Calculated properties

We ran HSE06 on a Zn$_\text{Sn}$-Sb$_\text{Sn}$ pair in rutile SnO$_2$ (charge 0, spin 1/2, about Cs symmetry, nucleus: Sn with 6 O at 2.06 to 2.08 Å, 4.8 Å from the atom with the most spin, mean of 2 alike) (remark: the isotropic part lacks core polarization) and found that its smallest-magnitude ¹¹⁹Sn A-tensor principal component is 10.6 MHz, its principal ¹¹⁹Sn hyperfine coupling constant of intermediate magnitude is 12.9 MHz and its A(¹¹⁹Sn) principal value (largest in magnitude) is 13.0 MHz.
When Li on Ga's site next to Sn on Ga's site in wurtzite GaN [P63mc] (charge 0, spin 1/2, about C1 symmetry, nucleus: Sn with 4 N at 2.00 to 2.08 Å, part of the defect, 4.67 Å from the atom with the most spin) is calculated with HSE06 (remark: the isotropic part lacks core polarization), the smallest-magnitude ¹¹⁹Sn A-tensor principal component is 8.02 MHz, the principal ¹¹⁹Sn hyperfine coupling constant of intermediate magnitude is 10.2 MHz and the A(¹¹⁹Sn) principal value (largest in magnitude) is 10.6 MHz.